## ordered Mo0.5W0.5N in P-6m2, no. 187
DFT (r2SCAN) results
average DOS within approximately ±0.2 eV of the Fermi level: 0.517 states/eV per atom